Computed values

## carbon dioxide (CO₂) (space group P4₂/mnm), relaxed from P41212
DFT (LDA) results
energy relative to the P42/mnm phase: 0.01 meV per atom